{"compound": "Ba3Fe2O5Te", "space_group": "P4/mmm", "system": "neutral Ba interstitial, 33-atom cell, from the pure elements", "method": "r2SCAN meta-GGA", "remark": "not the ground state", "defect formation energy [eV]": 2.89}
{"compound": "Ca4PdAu2Ag", "space_group": "R-3m", "system": "neutral Pd vacancy, 32-atom cell, from the pure elements", "method": "r²SCAN+D3(BJ)+SOC", "remark": "doubtful: it includes the strain energy of another functional's geometry", "defect formation energy [eV]": 1.21}